Calculated properties

According to DFT-r2SCAN, hexagonal U₂ZnGa₃ (space group No. 194) has a net magnetic moment μ of 0.00 μ_B/atom.
According to DFT-r2SCAN, rock-salt RbI (space group Fm-3m) has a net magnetic moment μ of 0.00 μ_B/atom.
At the DFT-r2SCAN level, orthorhombic Mn₂N₃ (space group No. 61) shows a net magnetic moment μ of 0.00 μ_B/atom.
According to r²SCAN+U, FeAlRh2O6 (space group Cm) has a net magnetic moment μ of 0.00 μ_B/atom.
According to r²SCANh, SrSb2 (space group P21/m) has a net magnetic moment μ of 0.00 μ_B/atom.
According to DFT-HSE06, Sc2Ti2O7 (space group C2/m) has a net magnetic moment μ of 0.00 μ_B/atom.
According to DFT-r2SCAN, Ti3GaC (space group Cmcm) has a net magnetic moment μ of 0.00 μ_B/atom.
According to r²SCAN+U+rVV10, orthorhombic ZrV₂O₆ (space group No. 61) has a net magnetic moment μ of 0.00 μ_B/atom.
According to r²SCAN+rVV10, monoclinic Sr₂ZnGeS₅ (space group No. 14) has a net magnetic moment μ of 0.00 μ_B/atom.
According to DFT-r2SCAN, Ca3AgCoFe3O12 (space group R3) has a net magnetic moment μ of 0.67 μ_B/atom.
At the r²SCAN+rVV10 level, orthorhombic K₃TiMnFeAs₄ (space group No. 39) shows a net magnetic moment μ of 0.00 μ_B/atom.
According to DFT-HSE06, CuSiO3 (space group Pmma) has a net magnetic moment μ of 0.20 μ_B/atom.